Q: What does r²SCAN give for As substituting for Mn in MnAl6 (Cmcm) (1 in 4)?
A: The substitution energy is 2.39 eV.

Q: What does r²SCAN give for yttrium incorporated on the tantalum sublattice (YTa) in AlB2-type TaB$_2$ (No. 191) (dopant: Y, 6.25%)?
A: The mean density of states in a window of roughly ±0.4 eV centred on E$_F$ is 0.298 states/eV per atom.